Simulation summary

PBE0-D4//rev-vdW-DF2 predicts that gaseous GaC12H33OSi3 in the saturated vapor over solid Ga2(C4H11OSi)2(CH2SiMe3)4 (C4H11OSi has SMILES C[Si](C)(C)C[O-], CH2SiMe3 has SMILES C[Si](C)(C)[CH2-]) (P$\bar{1}$ molecular crystal with 2 formula units in the primitive unit cell) (remark: the same calculation in rev-vdW-DF2 missed its lab check on differences between like compounds; melting and decomposition are ignored; this method overstates metal-organics' vapor pressures, on average over tenfold) has a molar fraction at a saturation vapour pressure of 1 Torr of 8.2e-05.
TASK on r2SCAN geometries predicts that GaP (space group F-43m) doped with 7.7×10²⁰ cm⁻³ Mg occupying 3.12% of the Ga sublattice (periodically repeated neutral dopants, lattice constants fixed at the undoped r2SCAN values, no SOC) (remark: the same calculation in HSE06 missed its lab check) has an optical mass m$_{opt}$ of the pristine host in the rigid-band approximation (RBA) at equivalent hole doping of 0.436 m_0 and a ħω_p (unscreened, undoped host in the RBA, equal hole density) of 1.56 eV.
r²SCAN predicts that cadmium impurity atoms dissolved in Nb1 Si2 (P6$_{2}$22) (element-rich limits at μ$_{i}$ = μ$_{i}$(pure element) or where a vacancy formation energy reaches zero, other compounds neglected) (remark: not checked against measurements) has a Nb-rich equilibrium activation enthalpy of interstitial diffusion, with its most stable site as the zero of energy of 5.15 eV and a Si-rich equilibrium activation enthalpy of interstitial diffusion, with its most stable site as the zero of energy of 4.35 eV.
BEEF-vdW on rev-vdW-DF2 geometries predicts that an ordered monolayer of the phosphonic acid C8H19O3P (R-PO(OH)2 → RPO3H* + ½ H2, R = octyl) on clean NiAl(110) surface (remark: this kind of calculation missed its lab check) has a grafting density that minimizes the energy per molecule (candidates 3.46 and 4.33) of 4.33 molecules/nm².
HSE predicts that B on Si's site next to C on Si's site in beta-Si3N4 (P63/m) (net spin 1 μB at charge 0 and 0 μB at charge -1, in a metastable form at charge -1) (remark: the pair isn't bound at some charges; such energies were too low in their lab check) has a vertical PL energy, conduction band electron captured by the defect at q = 0 of 3.18 eV, a vertical excitation energy from the defect level to the CBM, initial charge state -1 of 5.00 eV, a vertical photoluminescence energy for hole capture at charge -1 of 0.77 eV and a vertical valence-band-to-defect transition energy, initial charge 0 of 2.59 eV.
r2SCAN molecular dynamics predicts that the recoil ejection of SiI from the surface of hydrogen-terminated silicon (111) surface (one H per topmost atom) after replacing 2.6 hydrogen atoms per square nanometer with iodine (SiI with 3 Si-Si bonds to the surface given 29.13 eV of translational energy straight out along the normal, its Si starting 2.48 Å under the highest atom, single run in a 1.15 nm² cell at 0 K) has a net potential-energy increase ΔE$_{p}$ after 65.32 fs of 8.35 eV.
r2SCAN-D4//ωB97X-D3(BJ) predicts that MoBr$_{4}$ + CH$_{3}$OH → MoH(CH$_{3}$O)Br$_{4}$ (gas phase, oxidative addition) (remark: the same calculation in ωB97M-V missed its lab check on activation energies; spin-contaminated) has an activation enthalpy at 298 K relative to the separated reactants on the singlet surface of 151.4 kJ/mol.
TASK on r2SCAN+rVV10 geometries predicts that 2H-MoSe2 (P63/mmc) with Os on 4.17% of the Mo sites (6.7×10²⁰ cm⁻³) (bulk layered crystal, periodic array of neutral dopants, at the undoped r2SCAN+rVV10 lattice, site symmetry mm2, no spin-orbit coupling) (remark: not checked against measurements; another form is close in energy, and other methods may prefer it; other states lie between the host-like edges) has a calculated minimum filled-to-empty band gap E$_{gap}$ of the doped material across the Brillouin-zone sampling points of 0.509 eV.
HSE gives a Ge dangling bond (backed by two Si and one Ge) with N in place of the Ge near the interface of SiO2 on relaxed Si0.5Ge0.5(001) (in the Si$_{0.5}$Ge$_{0.5}$, 1.4 Å away from interface 1) (remark: one site in one model) a net spin magnetic moment in charge state +1 of 1 μB, a minimum bond length at the N atom (N–Si bond), charge state +1 of 1.689 Å, an IAO atomic charge of N for the defect in charge state +1 of -1.00 e and a Hirshfeld spin moment of the Ge atom carrying the most spin, charge state +1 of 0.53 μB.
HSE predicts that Nb on Mg's site in MgZnSe2 (P-4m2) (an ordered alloy) (remark: a charge may not be stable) has a highest stable charge state of 3 e.
r2SCAN ΔSCF on r2SCAN+rVV10 geometries gives a Ta atom (bonded to 5 Cl, and to Ge of the surface) of intact adsorbed TaCl5 on clean Ge(100)-p(2×2) with buckled dimers (θ = 0.78 nm⁻²) (remark: not checked against measurements; less sure, as electrons probably drifted into a level that the hole pulls down; less sure for a transition metal in a compound) a Ta 4f7/2 CLS relative to Ta coordinated to 5 Cl in an isolated TaCl$_{5}$ molecule of -3.22 eV and a final-state term of ΔBE(Ta 4f7/2) vs. gas-phase TaCl$_{5}$ (reference Ta bonded to 5 Cl) of -2.62 eV.
PBEsol (partly with r2SCAN force constants) + T-matrix and Boltzmann transport predicts that K$_{In}$ in Ga1 In1 O4 Zn1 (R3m) (ordered structure, charge state -2, phonon-carrier scattering neglected, directionally averaged) (remark: the same calculation in r2SCAN missed its lab check on dopants that give free carriers; the defect's scattering is probably a little low; the real, disordered material conducts heat much less well) has a concentration of defects at which the phonon thermal conductivity at 300 K falls by 10% of 6.7e+19 cm^-3.
PBE0-D3(BJ)//ωB97X-D3(BJ) predicts that the gas-phase dissociation MnCp(CO)(NCMe) → MnCp(CO) + MeCN (NCMe: acetonitrile) (remark: not checked against measurements; a ground state's spin is unsure) has a BDE(0 K) of 0.55 eV.
r²SCAN gives an extra Sr atom in amorphous Ta2O5 (charge +2, mean over cells) (remark: a learned potential made the glass) a Bader charge of Sr at the transition state of migration of 1.63 e, a net spin moment at the migration saddle point of 0.0 μB, a first-neighbor distance of Sr at the saddle point for migration of 2.33 Å and a strain energy of the glass at the transition state of migration of 2.91 eV.
r²SCAN predicts that an O atom (bonded to 1 In and 2 Ga; 3.24 Å from the defect) at an O vacancy holding two H (charge 0; as two H on metals; the missing O was bonded to 1 In and 2 Ga; nearest metals Ga at 2.0 Å, In at 2.0 Å, Ga at 2.4 Å, Ga at 3.0 Å and Ga at 3.2 Å) in amorphous In-Ga-O with In:Ga = 1:5 (remark: such values missed their lab check; a learned potential made the glass) has a ¹⁷O quadrupole coupling constant (C_Q) of 6.11 MHz and a quadrupolar asymmetry parameter η$_{Q}$ of 0.37.
r2SCAN with half a core hole gives an O atom (neighbours Zn at 1.87 Å (which has 3 O), Zn at 1.99 Å (4 O), Zn at 2.00 Å (4 O), Zn at 2.03 Å (4 O); 2.8 Å from the defect) at an O vacancy (charge +2; the missing O was bonded to 1 In and 3 Zn; nearest metals Zn at 1.6 Å, Zn at 2.2 Å, Zn at 2.2 Å, In at 3.2 Å and In at 3.3 Å) in amorphous In-Zn-O with In:Zn = 1:2 (remark: such values missed their lab check; a learned potential made the glass; includes a lasting rearrangement of the glass) an O K-edge absorption onset shift relative to the same atom without the defect of -0.21 eV and an O K-edge absorption centroid shift relative to the same atom without the defect of -0.11 eV.
r2SCAN+rVV10 predicts that ZrO$_{2}$ (polar orthorhombic, No. 29) doped with Ba and Nb on 3.12% and 6.25% of the cation sites respectively (zero pressure, one Zr$_{29}$Nb$_{2}$BaO$_{64}$ SQS) has an average polar anion displacement relative to the fluorite structure of 0.292 Å.
BEEF-vdW on rescaled rev-vdW-DF2 geometries gives in-diffusion of C at Si/Ti-terminated C54-TiSi$_{2}$(131) (lattice labelled with a < b < c, θ = 1.4 C atoms nm⁻², penetration from the preferred surface site to the preferred site no more than 2.15 Å deep) (remark: not checked against measurements; the highest saddle may be that of a move along the surface; the saddle leads to a state with a displaced host atom) an overall activation energy (no ZPE) of 0.65 eV.
r2SCAN+rVV10//rev-vdW-DF2 predicts that CHC* dissociation to C2* + H* on O/Ru(10$\bar{1}$5) with 8.9 O atoms/nm² (simulation cell of 1.35 nm² in the surface plane) (remark: not checked against measurements; the layer rearranges into a higher form than its reference, and a lower one may exist; the search may have missed a lower arrangement of the layer) has a Δ$_{r}$E for separately adsorbed species of 0.64 eV.
rev-vdW-DF2 gives the reaction Cu(CF2C(O)CHC(CF3)O)(cod)* → Cu(cod)* + CF2C(O)CHC(CF3)O* on Al/Cu-terminated η2-CuAl(001) (axes b < c < a) (cod: 1,5-cyclooctadiene) a TS Cu···O distance (bond cleavage) of 2.77 Å, an imaginary frequency of the transition state (magnitude, rigid slab) of 49 cm⁻¹, a q$_{Bader}$(ads) at the TS of -1.62 e and a change in forward activation energy on including zero-point energy of 0.02 eV.
r2SCAN+rVV10 gives a 6-layer MoS$_{2}$ slab with layer registry AbA BcB CaC AbA BcB AbA, anions in capitals (atomic planes listed from the bottom, A/B/C for anions and a/b/c for cations) a unit-cell parameter frozen at the single-layer value of 3.171 Å, an electrostatic potential difference (vacuum above minus vacuum below) of -168.8 mV and an OOP 2D polarization (positive when pointing up) of -1.495 pC/m.
binary-encounter-Bethe (BEB) theory on G0W0 levels//ωB97X-D3(BJ) predicts that gaseous SiF3 (name: silicon trifluoride) (remark: not checked against measurements) has a total electron-impact ionization cross section at 12 eV of 0.0555 Å², a total electron-impact ionization cross section at 15 eV of 0.204 Å², a total electron-impact ionization cross section at 20 eV of 0.864 Å², a total electron-impact ionization cross section at 30 eV of 2.68 Å², a total electron-impact ionization cross section at 50 eV of 4.63 Å² and a total electron-impact ionization cross section at 70 eV of 5.44 Å².
ωB97X-D3(BJ) gives the gas-phase Hhfac-elimination reaction Rh(hfac)(CO)$_{2}$ + CH$_{3}$OH → Rh(CH$_{3}$O)(CO)$_{2}$ + Hhfac (Hhfac: hexafluoroacetylacetone (enol), hfac: hexafluoroacetylacetonate) a new Rh–O bond length in the first product of 1.88 Å, a Rh-O Mayer BO (bond formed, product 1) of 0.69, a Hirshfeld stockholder charge on the first product's rhodium atom of 0.31 e, a length of the newly formed H–O bond in the second product of 0.99 Å and a Mayer bond index for the H-O bond formed in the second product of 0.88.
harmonic transition-state theory on RPBE//rev-vdW-DF2 gives *CH$_{3}$OH + *F → *CH$_{3}$O + *HF on Ir(100) a common logarithm of the rate constant of the back reaction in s⁻¹ per site, at 300 °C and unit coverages of 9.7.
G0W0@ωB97X-D3(BJ)//ωB97X-D3(BJ) predicts that gaseous Ta(NtBu)(NEtMe)3 (name: (tert-butylimido)tris(ethylmethylamido)tantalum (TBTEMT)) (remark: not checked against measurements) has an E$_{B}$ of occupied level 19 (numbered from the HOMO, degenerate levels grouped) of 14.7 eV, an E$_{B}$ of occupied level 20 (numbered from the HOMO, degenerate levels grouped) of 15.1 eV, an E$_{B}$ of occupied level 21 (numbered from the HOMO, degenerate levels grouped) of 15.5 eV, an E$_{B}$ of occupied level 22 (numbered from the HOMO, degenerate levels grouped) of 15.7 eV, an E$_{B}$ of occupied level 23 (numbered from the HOMO, degenerate levels grouped) of 16.2 eV and an E$_{B}$ of occupied level 24 (numbered from the HOMO, degenerate levels grouped) of 17.1 eV.
r²SCAN predicts that lanthanum-doped HfO$_{2}$ in the polar Pca2_1 phase, La on 12.5% of cation sites with compensating V_O on 3.12% of O sites (on a (001) polar-phase template at 0% epitaxial strain, in its own energetically favored orientation, one Hf$_{28}$La$_{4}$O$_{62}$ quasirandom configuration) (remark: not checked against measurements) has a min(a$_{pc}$, b$_{pc}$, c$_{pc}$) of 5.107 Å, a median of the three pseudocubic lattice parameters of 5.157 Å and a pseudocubic long-axis length of 5.289 Å.
LAK on r2SCAN geometries gives a Zn atom (bonded to 5 O; to 4 O without the defect; 3.22 Å from the defect) at an O vacancy (charge 0; the missing O was bonded to 2 Ga and 1 Zn; nearest metals Zn at 1.5 Å, Ga at 1.9 Å, Ga at 2.4 Å, Ga at 2.9 Å and Zn at 3.2 Å) in amorphous Ga-Zn oxide (Ga:Zn = 1:2) (remark: such values missed their lab check; a learned potential made the glass; includes a lasting rearrangement of the glass) a QCC C_Q for Zn-67 of -9.0 MHz.
optB88-vdW//rev-vdW-DF2 gives Zr(CH$_{3}$CH(CH$_{2}$)CH$_{3}$)I3(ads) → ZrI$_{3}$(ads) + CH$_{3}$CH(CH$_{2}$)CH$_{3}$(ads) on D0₂₃ ZrAl$_{3}$(110) (Al-terminated) (remark: the same calculation in rev-vdW-DF2 missed its lab check; close to its periodic image, so may depend on the cell's size) a barrier height from the adsorbed reactant to the transition state of 0.55 eV.
r2SCAN on HSE06 geometries gives the Ta$_{Zr}$–Cl$_{O}$ center in monoclinic ZrO$_{2}$ (charge +1, spin 1/2, on the O site with 3 Zr at a mean 2.09 Å, about C1 symmetry, nucleus: Zr with 7 O at 2.04 to 2.32 Å, 4.0 Å from the atom with the most spin) (remark: hardly checked against measurements for such a metal; the isotropic part lacks core polarization; in a test radical the isotropic part was over 25% off the all-electron value) an axial hyperfine parameter b of ⁹¹Zr (defined by A∥ = a + 2b) of 0.81 MHz.
HSE06 on r2SCAN geometries predicts that a Ga atom (bonded to 4 O; 3.21 Å from the defect) at interstitial H (charge -1; as H on metal; nearest metals Zn at 1.6 Å, Zn at 1.7 Å, Ga at 3.2 Å, Ga at 3.2 Å and Ga at 3.5 Å) in amorphous Ga-Zn-O with Ga:Zn = 1:1 (remark: such values missed their lab check; a learned potential made the glass; usually not the lowest form at this charge; includes a lasting rearrangement of the glass) has a nuclear quadrupole coupling constant C_Q of ⁷¹Ga of 14.3 MHz.
binary-encounter-Bethe (BEB) theory on G0W0 levels//ωB97X-D3(BJ) gives gaseous InBr3(C2H4) (name: tribromo(ethylene)indium) (remark: not checked against measurements) an energy of the electron-impact ionisation cross-section maximum of 66 eV.
HSE gives Zr on Hf's site next to interstitial N in monoclinic HfO2 (P21/c) (charge +2, spin 1/2, about C1 symmetry, nucleus: Hf with 7 O at 2.03 to 2.43 Å, 3.28 Å from the atom with the most spin) (remark: the isotropic part lacks core polarization) a ¹⁷⁷Hf isotropic hyperfine parameter a$_{iso}$ of 10.1 MHz and a dipolar ¹⁷⁷Hf hyperfine coupling constant T (A∥ = a$_{iso}$ + 2T) of 1.19 MHz.